DFT results

Task: estimate the DFT (r2SCAN) result for Ta2N [P-3m1] (remark: not checked against measurements).
Answer: bulk ballistic conductance per area at 300 K (along [2-1-10]) 0.703 ×10¹⁵ S/m²

Task: estimate the HSE06 at r2SCAN's lattice result for Al on Y's site next to N on O's site in cubic Y2O3 [Ia-3] (charge +4, C1 symmetry).
Answer: mean distance from N to 2 O neighbours (for the defect's N) 1.334 Å and mean distance from Al to 3 O neighbours (for the defect's Al) 1.747 Å

Q: What does HISS give for W on Hf's site next to a vacancy of O in monoclinic HfO2 [P21/c] (on the O site with 3 Hf neighbours at a mean 2.08 Å, net spin 2 μB at charge -2 and 1 μB at charge -3) (remark: the spin is unsure; such values missed their lab check)?
A: The relaxation energy (charge -2, from the geometry of charge -3) is 0.85 eV, the Huang Rhys factor (charge -2, from the geometry of charge -3) is 24, the effective phonon energy (charge -2, along the -2/-3 configuration coordinate) is 28 meV, the relaxation energy (charge -3, from the geometry of charge -2) is 0.83 eV, the Huang Rhys factor (charge -3, from the geometry of charge -2) is 23 and the effective phonon energy (charge -3, along the -2/-3 configuration coordinate) is 29 meV.

Q: What does DFT (r2SCAN) give for substitutional Si on the Ta site in amorphous Ta50Si20N30 (mean across local environments, one per site) (remark: not checked against measurements; a learned potential made the glass; some hops end in hardly any well; sites were chosen for an easy hop of the host's atom)?
A: The barrier to hop into a neighbouring Ta vacancy is 0.94 eV.

Q: What does r2SCAN+rVV10 give for one Sc atom on suspended single-layer 1T-HfSe2 with a closest-spaced pair of V_Se, one per face (relaxed adsorption geometry)?
A: The Bader charge of Sc is 1.06 e, the shortest Sc-Se distance is 2.58 Å and the shortest Sc-Hf distance is 3.04 Å.

Task: estimate the DFT-PBEsol result for B diffusion along the Σ17 (530)[001] symmetric tilt grain boundary in bcc Mo (remark: the same calculation in r2SCAN missed its lab check).
Answer: activation energy including any defect formation (along [001]) 2.50 eV, activation energy including any defect formation (along [3-50]) 2.62 eV, activation energy in the easiest direction minus the bulk's 1.26 eV and activation energy in the easiest direction minus the bulk's, plus the segregation energy -1.93 eV

Q: What does optB88-vdW//rev-vdW-DF2 give for the SiHCl3/CoSi(100) adsorption system (Co/Si-terminated, 3.4 CO/nm² preadsorbed) (surface cell area 1.17 nm²) (remark: the same calculation in rev-vdW-DF2 missed its lab check on clean surfaces; an adsorbed state may be short-lived)?
A: The adsorption energy (negative if bound) is -1.50 eV.

Task: estimate the r2SCAN+rVV10//rev-vdW-DF2 result for AlH2(Me-amd) adsorbed on Al/Cu-terminated η2-CuAl(001) (axes b < c < a) (Me-amd: N,N'-dimethylacetamidinate) (remark: the same calculation in rev-vdW-DF2 missed its lab check).
Answer: adsorption energy (negative if bound) -2.55 eV and formation energy (against Al(s), CH4(g), NH3(g) and H2(g)) 2.20 eV

Q: What does DD-PBE0 on HSE06 geometries give for the F–Al complex (F_{O}–Al_{Ti}) in rutile TiO2 [P4_2/mnm] (charge state -1, total spin 1/2, approximate point group C1)?
A: The net spin on all the Al atoms is 0.00 electrons, the net spin on all the F atoms is 0.00 electrons, the net spin on all the O atoms is 0.03 electrons and the net spin on all the Ti atoms is 0.97 electrons.

Q: What does r2SCAN+rVV10 give for a slab model of the orthorhombic Pca21 HfO2 (100) surface (free-standing, 6 cation layers) (polar c direction, nothing adsorbed, each 51 Å² 1×2 cell with 1 O vacancy and 2 Sc in place of Hf, Sc in the second cation plane from the top) (remark: not checked against measurements; the k-mesh can miss a band edge)?
A: The ionisation energy (face near the dopants) is 7.36 eV, the ionisation energy (far face) is 7.67 eV, the electron affinity (face near the dopants) is 3.34 eV, the electron affinity (far face) is 3.65 eV and the computed band gap (counting any surface states) is 4.02 eV.

Q: What does DFT (r2SCAN) give for an O atom (bonded to 1 In and 2 Ga; 3.52 Å from the defect) at an O vacancy with one H 4.3 Å away (charge +1; as H on metal; the missing O was bonded to 2 In and 1 Ga; the metals nearest to the vacant site are Ga at 1.9 Å, In at 2.4 Å, In at 2.9 Å, Zn at 3.3 Å and Zn at 4.0 Å) in low-density amorphous structure of InGaZnO4 at 4.75 grams per cubic centimetre (remark: not checked against measurements; a learned potential made the glass; without the cell's charged background, about 0.2 eV higher per unit of positive charge; with the core hole its sign may differ)?
A: The initial-state O 1s binding-energy shift (relative to its element's mean in the defect-free film) is 0.50 eV and the initial-state O 1s binding-energy shift (relative to the same atom without the defect) is -0.06 eV.

Task: estimate the r2SCAN+rVV10 result for a C atom (in a molecule with no bond to the surface; bonded to N and 3 C) of intact adsorbed tBuNHNH2 on low-cristobalite SiO2 (101) facet terminated by single silanols at 4.9/nm² (θ = 0.61 nm⁻²).
Answer: bond length C-N 1.49 Å, bond length C-C 1.53 Å and height above the adsorbate-free surface's top heavy atom 3.0 Å